r2SCAN+rVV10 gives the reaction AsH3(g) → AsH2* + H* (dissociative adsorption) at the two atoms of one dimer (bare Ge and bare Ge) on clean Si(001) 2×1 (surface supercell of 2.36 nm²) (remark: not checked against measurements; the adsorbed state is at another site) an adsorption energy before reaction (negative if bound) of -0.98 eV. r2SCAN with HSE06 band edges gives a Zn interstitial defect in zincblende aluminum arsenide in F4̄3m (remark: a further charge may be stable; a lower state may be missing) a highest stable charge of 2 e and a lowest stable charge of 0.00 e. optB88-vdW//rev-vdW-DF2 gives atomic H adsorbed on Al/Sc-terminated Al3Sc(111) precovered with 10.3 H per nm² (A = 1.16 nm²) (remark: the same calculation in rev-vdW-DF2 missed its lab check on clean surfaces) a formation energy (against H2(g)) of -0.16 eV and a change in adsorption energy from the clean surface (positive if weaker) of 0.28 eV. rev-vdW-DF2//r2SCAN+rVV10 gives (benzene)(1,3-cyclohexadiene)ruthenium adsorbed on amorphous SiO2 with 4.1 F per nm² (molecular adsorption, coverage 0.69 nm⁻²) (remark: not checked against measurements; one small patch, and a learned potential made the glass; the surface is metastable, as it has a lower form) an adsorption energy (negative if bound) of -0.58 eV. HSE06 on r2SCAN geometries predicts that an In atom (bonded to 6 O; 3.18 Å from the defect) at interstitial H (charge -1; as a hydroxyl; nearest metals Ga at 2.6 Å, Zn at 2.6 Å, Zn at 2.8 Å, In at 2.9 Å and In at 3.1 Å) in glassy InGaZnO₄ (remark: such values missed their lab check, which had only other elements; a learned potential made the glass; metals trap two of the electrons, and in HSE06 such forms are almost never as stable as charge +1) has a quadrupole coupling C_Q of ¹¹⁵In of 130 MHz. r2SCAN on HSE06 geometries gives interstitial H next to interstitial O in alpha-Al2O3 in R-3c (charge 0, spin 1/2, about C1 symmetry, nucleus: Al with 6 O at 1.80 to 2.24 Å, 1.8 Å from the atom with the most spin) (remark: this charge is never the stable one) a quadrupole coupling eQVzz/h of ²⁷Al of 7.72 MHz and a net spin on the atom (in its Voronoi cell) of -0.005 electrons. LDA on rescaled PBEsol geometries gives the step along [011] on the Al-ended (100) surface of ruthenium aluminide in Pm3̄m (vicinal (5 1̄ 1), 10.5 Å terraces, step height one layer, no reconstruction, stoichiometric, lowest-energy PBEsol edge termination at mid-range μ, minimum edge CN = 6 on Al) (remark: such dipoles came out smaller than the few measured ones) a step dipole moment per period (positive if it lowers the work function) of -0.705 D. r2SCAN+rVV10 gives O-deficient Si-doped monoclinic Hf₀.₅Zr₀.₅O₂ (P21/c), 6.25% of cations replaced by Si and 3.12% of O sites vacant without charge compensation (cell and ions relaxed to zero stress, single Hf₁₅Zr₁₅Si₂O₆₂ SQS cell) (remark: not checked against measurements; the polar phase is strongly distorted) an energy relative to the polar Pca21 phase of -26.0 meV per formula unit. rev-vdW-DF2 gives Ni_Al in the outermost atomic layer of Al(111) a height of Ni above the clean surface's top atoms of -0.44 Å, a displacement of Ni from the lattice site of 0.44 Å, a distance from Ni to the nearest Al of 2.48 Å, a Bader charge of Ni of -1.39 e and a largest displacement of a host atom of 0.12 Å. ωB97M-V//PBE0-D3(BJ) gives gaseous AgBr a ground-state spin multiplicity of 1. HSE06-D3(BJ)//r2SCAN+rVV10 predicts that the reaction Ga* + 3 F* + 3 Hacac(g) → Ga vacancy + Ga(acac)3(g) + 3 HF(g) at a top Ga atom (originally bonded to 5 F) on amorphous-state GaF₃ (cell area 1.39 nm²) (remark: r2SCAN+rVV10 missed its lab check on which materials etch; one site of one small amorphous model) has an overall reaction energy per atom removed of 1.62 eV. ωB97X-D3(BJ) predicts that gaseous Zr(OiPr)3⁻ (singlet, anion of: triisopropoxozirconium) has a zero-point energy of 7.965 eV.